DFT results

ScV4Al8 in I4/mmm, tetragonal by GGA-PBEsol (remark: doubtful: it relaxed to a cell whose proportions differ from the given one's by over 8%) → density of states within about 0.4 eV of the Fermi level 0.712 states/eV per atom
Sn2GeSi9 in P3m1, trigonal by HSE → density of states within about 0.4 eV of the Fermi level 0.057 states/eV per atom
Ge3Bi2S6 in R3m, rhombohedral by rVV10 → density of states within about 0.4 eV of the Fermi level 0.217 states/eV per atom
FePt2Ni in P4/mmm, Cd substituting for Ni, 1 in 8 by r²SCAN → density of states within about 0.4 eV of the Fermi level 0.638 states/eV per atom, spin polarisation near the Fermi level -59.92 %, largest spin moment on one atom 3.509 μB
Sr2PdZnAl6 in R-3, rhombohedral, Pb atom occupying an Al lattice site, 1 in 24 by r²SCAN+SOC → density of states within about 0.4 eV of the Fermi level 0.284 states/eV per atom
Zr5Ti2N7 in I4/mmm, tetragonal, Nb atom occupying a Ti lattice site, 10% Nb by GGA-PBEsol → density of states within about 0.4 eV of the Fermi level 0.388 states/eV per atom
Ba3Ru2BiO9 in P-3m1, trigonal, neutral O vacancy defect (next to 2 Ru), 30-atom cell by r²SCAN → density of states within about 0.4 eV of the Fermi level 0.597 states/eV per atom
YZrSb in I4/mmm, tetragonal, Ga atom occupying a Sb lattice site, 1 in 10 by GGA-PBEsol → density of states within about 0.4 eV of the Fermi level 0.937 states/eV per atom
AuCu4Sn in F-43m, neutral Sn vacancy, 24-atom cell by vdW-DF2 → density of states within about 0.4 eV of the Fermi level 0.382 states/eV per atom
AuNi5Te8 in I-4m2, tetragonal by GGA-PBEsol → density of states within about 0.4 eV of the Fermi level 0.609 states/eV per atom
LaRh6Se8 in R-3, rhombohedral, neutral Se-on-Rh antisite defect, 30-atom cell by HSE12s → density of states within about 0.4 eV of the Fermi level 0.220 states/eV per atom
full-Heusler MnCo2Al, Ru atom occupying a Co lattice site, 1 in 16 by GGA-PBEsol → density of states within about 0.4 eV of the Fermi level 0.697 states/eV per atom, spin polarisation near the Fermi level 67.99 %, net spin moment of the cell 31.11 μB, largest spin moment on one atom 2.610 μB
L12 NbRu3 in Pm-3m, Cr substituting for Nb, 1 in 8 by r²SCAN+rVV10 → density of states within about 0.4 eV of the Fermi level 1.009 states/eV per atom
AuAsTe in Pnma, orthorhombic by r²SCAN → density of states within about 0.4 eV of the Fermi level 0.283 states/eV per atom
W2Ir5Pt in Amm2, orthorhombic by OFR2 → density of states within about 0.4 eV of the Fermi level 0.674 states/eV per atom
LaIrZn11 in P-1, triclinic, neutral Ir-on-Zn antisite defect (next to 10 Zn), 26-atom cell by r²SCAN → density of states within about 0.4 eV of the Fermi level 0.382 states/eV per atom